Computed values

At the PBEsol level, the band of the O-H stretch of OH bonded to Si (one mode per cell) at the reacting site after the step O-H* + SiMe3(OEt) → O-SiMe2(OEt)* + CH4 on (101) surface of α-cristobalite SiO$_2$ with 4.9 Q³ silanols/nm² (computational cell 1.6 nm² in area) (remark: not checked against measurements; the product may have lower forms; rough, from few k-points) shows an in-plane infrared intensity I$_x$ + I$_y$ per cell of 410 km/mol.
At the PBEsol level, the band of the rock of CH3 bonded to Si (mixed with the antisymmetric Si-C stretch of CH3 bonded to Si; the 2nd highest in wavenumber of 3 such; 2 modes per cell) at the reacting site after the step N-H* + SiMe3(NMe2) → N-SiMe3* + HNMe2 on β-Si$_3$N$_4$(10-10) with surface densities of 4.5 nm⁻² for NH$_2$ and 4.5 nm⁻² for NH (computational cell 1.3 nm² in area) (remark: not checked against measurements; the product may have lower forms; rough, from few k-points) shows an in-plane infrared intensity I$_x$ + I$_y$ per cell of 48 km/mol.
At the r2SCAN+rVV10 level, the band of the skeletal bend at N bonded to two C and Hf (mixed with the motion of the slab's own bonds; skeletal bend at Hf bonded to three N and two Si; 2 modes per cell) at the reacting site after the step Hf(NEtMe)4 → Hf(NEtMe)3* + NEtMe* on bare Si(100), with buckled dimers (p(2×2)) (1.2 nm² cell) (remark: not checked against measurements; the product may have lower forms) shows a surface-normal component of the infrared intensity per cell of 2.5 km/mol.